Simulation summary

[HSE06 hybrid DFT] wurtzite AlN (P63mc), Si on Al's site next to a vacancy of N, charge +1, spin 1/2, about Cs symmetry, nucleus: Al with 3 N at 1.88 to 1.90 Å, 3.19 Å from the atom with the most spin, mean of 2 alike (remark: the isotropic part lacks core polarization): ²⁷Al Fermi contact coupling A_iso = 86.5 MHz, b(²⁷Al) = (A_∥ − A_iso)/2 = 7.92 MHz